DFT results

1. CsClF$_{2}$ [C2/m], Se$_{Cl}$ defect, 1 in 8: LC-ωPBE theoretical gap between filled and empty levels 7.739 eV, net spin moment of the cell 1 μB, largest spin moment on one atom 0.351 μB